DFT results

DFT-HSE06 gives a Si atom (bonded to 1 O at 1.62 Å, 1 N at 1.75 Å and 2 Si at 2.30 to 2.38 Å; 1.8 Å from the defect's centre; 0.8 Å into the Si from the interface) at an N dangling bond (backed by two Si) (charge 0; spin moment 1 μB; 0.2 Å into the Si from the interface) in a stack of nitrided SiO₂ layer on (110)-oriented Si (remark: one small model of the interface; the defect has rebonded away from its first site) a ground-state intrinsic atomic orbital charge q_IAO of Si of 0.92 e.